First-principles data

(0 1 0) ZrTaC2 surface in Pmmn, 6.8 Å film; PBEsol; work function 3.5 eV
Ta2Pt4Ni3, (001)-oriented film, about 8 Å thick (on the ordered crystal's own axes); HSE06; theoretical band gap 0.0 eV
La2AgGa2 in C2/m; HISS; density of states within about 0.4 eV of the Fermi level 0.558 states/eV per atom
Hf4RhIn in P4/mmm, (110) surface, 9.1 Å film; MVS; work function 4.2 eV
SrFeRhAs2 in I-4m2; PBEsol+DMFT; largest lasting moment of a d shell in the paramagnet 0.462 μB; largest instantaneous moment of a d shell 1.869 μB
CaCu2Zn3 in P6/mmm, neutral Zn vacancy, 36-atom cell, from the pure elements; HSE06 (remark: doubtful: it includes the strain energy of another functional's geometry); formation energy 1.1 eV
WTiSiC3 in P3m1, germanium on the carbon site (next to 1 Ti and 3 W), 1 in 12; r2SCAN; substitution energy 1.6 eV
InSn3Te4 in P4/mmm, gallium on the tin site (site 1 of 2), 1 in 12; PBEsol (remark: doubtful); substitution energy 0.2 eV
(0 1 0) Ir2S3 surface in Pbcn, 9.0 Å film; N12-SX; ionization potential 5.6 eV
Zr2Ga in P63/mmc, neutral interstitial zirconium, 36-atom cell; r²SCAN+SOC; density of states within about 0.4 eV of the Fermi level 0.810 states/eV per atom
Mo3Si4C7 in R3m, antimony on the silicon site (site 2 of 4), 25% Sb; r²SCAN-L; density of states within about 0.4 eV of the Fermi level 0.401 states/eV per atom
PdTaF6 in C2/m; HSE06+D3(BJ); theoretical band gap 0.0 eV
Nb2IrRh in P4/mmm, tantalum on the niobium site, 1 in 16; PBEsol; substitution energy -0.1 eV
Ti2WCu in P4/mmm; HSE06; theoretical band gap 0.0 eV
Pd7Ni5, (100)-oriented film, about 11 Å thick, with Au for the outermost Ni; LDA; density of states within about 0.2 eV of the Fermi level 1.612 states/eV per atom; spin polarisation near the Fermi level -67.52 %; largest spin moment on one atom 0.822 μB
(11-20) Rb2RhF6 surface in P-3m1, 11.8 Å film; r²SCAN+D3(BJ); largest spin moment on one atom 0.683 μB